Computed values

gallium(III) antimonide, H$_{\mathrm{i}}$–Ga$_{\mathrm{Sb}}$ pair, -1 charge state, slightly distorted from C3v to Cs | HSE06 at r2SCAN's lattice | shortest H–Ga bond length at the defect (64-site supercell, single k-point): 1.624 Å
gallium monoarsenide, H$_{\mathrm{i}}$–O$_{\mathrm{As}}$ pair, 0 charge state, C_3v configuration | r2SCAN (remark: the cell may be too small) | H-Ga bond distance at the defect in the 64-site cell with one k-point: 1.538 Å | mean O–Ga distance over 3 neighbors of the defect O atom in a 64-site cell with one k-point: 1.997 Å | total spin magnetic moment: 0 μ_B